Simulation summary

compound & symmetry & system & method & remark & result \\
\hline
tetragonal Ba$_{11}$In$_6$O$_3$ & I4/mcm, No. 140 & - & r²SCAN & - & d$_{NN}$(Ba–O) 2.71 Å; closest In–In contact distance 2.87 Å \\
monoclinic K$_3$Tb$_2$YO$_6$ & C2/m, No. 12 & - & HSE & 4f levels left out & theoretical energy band gap 5.52 eV \\
Y2Au4Zn3 & Cmce & - & r²SCAN & - & d$_{NN}$(Au–Zn) 2.56 Å; d$_{NN}$(Y–Au) 3.05 Å \\
C2H6O2S & Cmcm & - & r2SCAN+rVV10 shifted to the HSE06 gap & - & n(0) 1.59; high-frequency dielectric constant ε$_∞$ 2.54; RI at 589 nm 1.61; long-wavelength birefringence 0.038; Δn at 589 nm 0.039; ν$_d$ 70 \\
tetragonal SrMnPF & P4/nmm, No. 129 & - & r²SCAN & - & net magnetization 0.00 μ_B/atom \\
orthorhombic HfZrP$_2$S$_2$ & Imm2, No. 44 & - & r²SCAN & - & worst-axis resistivity scaling figure of merit ρ$_0$ × λ 251 ×10⁻¹⁶ Ω m² \\
CuIn2PS2 & I-4m2 & - & r2SCAN shifted to the HSE06 gap & - & theoretical blueshift of the absorption onset from the bandgap 0.03 eV; photon energy hν at the 10 per micron onset of direct absorption 2.28 eV; direct optical absorption coefficient α at λ = 589 nm 6.5 per μm; ideal solar cell efficiency for a 0.5 μm thick absorber with direct absorption only 30.2 % \\
triclinic Nd$_2$(C$_2$O$_4$)$_3$·6H$_2$O & P$\bar{1}$, No. 2 & - & r2SCAN+rVV10 & - & d$_{NN}$(H–O) 0.97 Å; d$_{NN}$(C–O) 1.25 Å; d$_{NN}$(Nd–O) 2.45 Å \\
cubic MgNi$_6$ZnN$_2$ & Fm$\bar{3}$m, No. 225 & - & r²SCAN & - & ⟨V$_{Bader}$⟩(Mg) 5.3 Å³; ⟨V$_{Bader}$⟩(Ni) 12.0 Å³; ⟨V$_{Bader}$⟩(Zn) 12.5 Å³; ⟨V$_{Bader}$⟩(N) 7.8 Å³ \\
SrPbMn2Cl8 & I-4m2 & - & r2SCAN+U+rVV10 & - & electron effective mass in the ab plane 0.82 m₀; m$_e$* along c 2.9 m₀ \\
monoclinic BaZr$_2$O$_5$ & C2/m, No. 12 & - & r²SCAN & - & ⟨V$_{Bader}$⟩(Ba) 24.5 Å³; ⟨V$_{Bader}$⟩(Zr) 10.4 Å³; ⟨V$_{Bader}$⟩(O) 15.3 Å³ \\
orthorhombic LaAu$_3$Ga$_3$ & Pmmn, No. 59 & - & r²SCAN & - & theoretical energy band gap 0.00 eV \\
monoclinic Y$_2$VO$_5$ & C2/c, No. 15 & - & r2SCAN+U & - & principal component of the electric field gradient at the vanadium site 5.17 ×10²¹ V/m²; quadrupole asymmetry parameter for vanadium 0.93; V quadrupolar coupling constant C$_Q$ (absolute value) 6.50 MHz; frequency of the uppermost V NQR line 1.26 MHz \\
VWMn4 & F-43m & - & r²SCAN & - & imaginary part of the dielectric constant due to interband transitions at 0.5 eV 92; imaginary part of the dielectric constant due to interband transitions at 0.75 eV 52; imaginary part of the dielectric constant due to interband transitions at 1 eV 45; imaginary part of the dielectric constant due to interband transitions at 1.25 eV 44; imaginary part of the dielectric constant due to interband transitions at 1.5 eV 39; imaginary part of the dielectric constant due to interband transitions at 2 eV 33 \\
FeAu & P4/mmm & - & r²SCAN & - & Fermi-level density of states 0.53 per eV per atom \\
Ag3PuCl2F6 & P-1 & - & r²SCAN & - & heat of formation -2.11 eV per atom \\
Na4CoPoO6 & P2/c & - & r2SCAN+U & - & theoretical minimum direct energy gap 1.23 eV; theoretical SOC-corrected band gap 1.21 eV \\
monoclinic C$_7$H$_6$Cl$_2$N$_2$O & P2$_1$/c, No. 14 & - & r2SCAN+rVV10 & - & average volume per atom 11.2 Å^3/atom \\
trigonal Rb$_3$K(TeO$_3$)$_2$ & P$\bar{3}$m1, No. 164 & - & r²SCAN & - & electron DOS effective mass 2.1 m₀; effective DOS N$_c$ (T = 300 K) 7.4e+19 cm^-3; energy of the next conduction band above the lowest one 0.77 eV; effective mass of holes 9.7 m₀; m$_h$* (DOS) 8.2 m₀; effective density of states in the valence band at 300 K 5.9e+20 cm^-3 \\
Mo6Ni3IrN2 & P21 & - & r²SCAN & - & d$_{NN}$(Mo–N) 2.07 Å; closest Ni–Ni contact distance 2.44 Å; d$_{NN}$(Ni–Ir) 2.52 Å \\
tetragonal RhIr$_2$Cu & P4mm, No. 99 & Ir-193 Moessbauer spectrometry & r²SCAN & - & average Mössbauer isomer shift (IS) referenced to iridium metal 0.23 mm/s \\
orthorhombic Y$_3$IrPtAl$_2$Sn$_2$ & Amm2, No. 38 & - & r²SCAN & - & bare conduction-electron plasma energy E$_p$ 3.21 eV; minimum Drude plasma frequency over polarization directions 2.77 eV; first (lowest) plasmon energy 14.69 eV; solar absorptance α$_s$ (opaque) 50 %; T$_{vis}$ of a 10 nm film 26 %; energy width ΔE of the hyperbolic window 0.00 eV \\
tetragonal IrAgZn$_2$ & P4/mmm, No. 123 & - & r²SCAN & - & volume-normalized absorption cross section of a small nanosphere in water (400–700 nm) 20 μm²/μm³; volume-normalized absorption cross section of a small nanosphere in water (700–1350 nm) 7.2 μm²/μm³ \\
tetragonal Y$_4$Mg$_3$Ni & P4/mmm, No. 123 & - & r²SCAN & - & stiffness coefficient c$_{11}$ 82.7 GPa; stiffness coefficient c$_{12}$ 32.7 GPa; stiffness coefficient c$_{13}$ 42.9 GPa; stiffness coefficient c$_{33}$ 52.0 GPa; stiffness coefficient c$_{44}$ 30.8 GPa; stiffness coefficient c$_{66}$ 32.0 GPa \\